crystal; space group; case; method; remark; result; measured
LiSr2CuO4; P4/mmm; -; GGA-PBEsol; doubtful; "mean electronic dielectric constant ε∞ 5.313; directionally averaged long-wavelength refractive index 2.305"; -
ordered Cs0.5K0.5H; R3m; -; GGA-PBEsol; -; "elastic stiffness coefficient c13 4.55 GPa; elastic stiffness coefficient c33 31.66 GPa; elastic stiffness coefficient c44 7.37 GPa; VRH Poisson's ratio 0.232; speed of sound (longitudinal, polycrystalline) 2.872 km s⁻¹; vt (polycrystal) 1.696 km s⁻¹"; -
Cr3Si-type Nb3Rh; -; -0.75% biaxial strain in the (001) plane; r²SCAN; -; frequency of the lowest Γ-point optical mode (negative values denote imaginary frequencies) 107.2 1/cm; -
CsHF2 (cesium hydrogen difluoride); R-3m; -; AFQMC; -; cohesive energy of the solid 3.609 eV per atom; -
Ga2MoWO8F2; P-4m2; -; GGA-PBEsol; -; mean atomic volume 13.1 Å³ per atom; -
ScHfN2; P6_3/mmc; -; LDA; doubtful: it includes the strain energy of another functional's geometry; energy per atom referenced to the P4/mmm structure 85.72 meV atom⁻¹; -
W2Nb; Cmcm; -2.4% biaxial strain in the (100) plane; r²SCAN; -; mean atomic volume 16.0 Å³ per atom; -
TaNbTi2C3; R3m; on the lattice of TaNbW2C3; GGA-PBEsol; -; density of states N(E) averaged over approximately EF ± 0.2 eV 0.478 states/eV per atom; -
HfTi5Mo2Ga4; C2/m; +1.6% biaxial strain in the (001) plane; r²SCAN; -; frequency of the lowest Γ-point optical mode (negative values denote imaginary frequencies) 84.47 1/cm; -
TiNbGaAl; Pmmm; -; r2SCAN+SOC; -; mean atomic volume 16.0 Å³ per atom; -
HfTaGa; P4/nmm; -; GGA-PBEsol; doubtful: the cell is unstable against strain in DFT; "elastic stiffness coefficient c11 165.1 GPa; elastic stiffness coefficient c12 182.6 GPa; elastic stiffness coefficient c13 90.39 GPa; elastic stiffness coefficient c33 313.9 GPa; elastic stiffness coefficient c44 73.87 GPa"; -
B2NP; P-4m2; +2.4% biaxial strain in the (110) plane, other dimensions held; HSE; -; theoretical minimum vertical band gap 2.283 eV; -
ordered Ge0.75Sn0.25S0.5Se0.5; Cmmm; -; HSE; without LO-TO splitting; highest phonon wavenumber at q = 0 (without LO–TO splitting) 224 1/cm; -
Zn3PdAg; C2/c; at 7.5 GPa; r2SCAN+D3(BJ)+SOC; -; theoretical energy band gap 0.00 eV; -
Si5CGe4; R3m; -2% uniaxial strain along [0001]; r²SCAN; -; "density of states N(E) averaged over approximately EF ± 0.2 eV 0.051 states/eV per atom; strain energy 5.111 meV atom⁻¹; σ_uniaxial (tensile > 0) -4.287 GPa"; -
ordered AgIn0.5Ga0.5SeTe; C2; +2% biaxial strain in the (001) plane; PBEsol+D3(BJ); doubtful: the gap is so narrow that the bands may be crossed or inverted; theoretical energy band gap 0.13 eV; -
GeTe; R-3m; -; r2SCAN+rVV10; -; theoretical energy band gap 0.00 eV; GeTe (amorphous): optical gap 0.7 eV (298 K, Tauc gap)
TaSi; Pnma; +1% uniaxial strain along [001]; r2SCAN+SOC; -; "density of states N(E) averaged over approximately EF ± 0.2 eV 0.467 states/eV per atom; strain energy 1.613 meV atom⁻¹; σ_uniaxial (tensile > 0) 3.349 GPa"; -
ordered Hg0.75Zn0.25S0.5Te0.5; Pmm2; -; LDA; -; frequency of the lowest Γ-point optical mode (negative values denote imaginary frequencies) 11.58 1/cm; -
BaZrN2; I-42d; -; PET-MAD-S 1.6 (machine-learned potential); without LO-TO splitting; highest phonon wavenumber at q = 0 (without LO–TO splitting) 773 1/cm; -
Cd4BrCl7; Pm; -; r2SCAN+D3(BJ); -; "highest phonon frequency at q = 0 for the cell used in the calculation 239.3 1/cm; mixing energy relative to CdBr2 and CdCl2 in the R-3m structure 1.853 meV atom⁻¹"; -
WMoIrAl; Pmmm; -; r2SCAN+SOC; -; ΔEf -0.29 eV per atom; -
SiGe4C; I-4m2; at 3 GPa; LDA; -; density of states N(E) averaged over approximately EF ± 0.2 eV 0.034 states/eV per atom; -
Ga2AlP2As; I-4m2; at 1 GPa; SCAN; -; theoretical energy band gap 1.75 eV; -
AgTaCl6; R-3; +0.75% biaxial strain in the (0001) plane; BEEF-vdW; without LO-TO splitting; highest phonon wavenumber at q = 0 (without LO–TO splitting) 356 1/cm; -
ordered Ba0.5Sr0.5Ag2; Immm; on the lattice of BaSrCu4; r²SCAN; without LO-TO splitting; highest phonon wavenumber at q = 0 (without LO–TO splitting) 254 1/cm; -
ordered In0.5Ga2.5BN4; R3m; -; MACE-MPA-0 (machine-learned potential); -; frequency of the lowest Γ-point optical mode (negative values denote imaginary frequencies) 47.34 1/cm; -
YPdLi4; F-43m; -; GGA-PBEsol; -; theoretical energy band gap 0.00 eV; -
Ag2Ru5; I4/mmm; on the lattice of Ag2Cu5; GGA-PBEsol; without LO-TO splitting; highest phonon wavenumber at q = 0 (without LO–TO splitting) 310 1/cm; -
Li6InSn; P-6m2; -; MACE-MPA-0 (machine-learned potential); -; "elastic stiffness coefficient c44 12.04 GPa; VRH Poisson's ratio 0.284; speed of sound (longitudinal, polycrystalline) 3.622 km s⁻¹; vt (polycrystal) 1.988 km s⁻¹; Debye temperature from elastic constants 247.1 K"; -
SrAlSi; Cmcm; -; PET-OMat-S (machine-learned potential); -; mean atomic volume 23.3 Å³ per atom; -
Pb5ZnS3Se3; R3; -; TASK; -; theoretical minimum vertical band gap 2.557 eV; -